| Compound | Symmetry | System | Theory | Remark | net μ$_{spin}$ per cell [μ_B] | Maximum local spin moment [μ_B] |
|---|---|---|---|---|---|---|
| ordered Al$_{1.5}$Ga$_{0.5}$O$_3$ | R3, no. 146 | Al-site Sn (site 2 of 3), with 16.7% tin | DFT (LDA) | doubtful | 0.440 | 0.298 |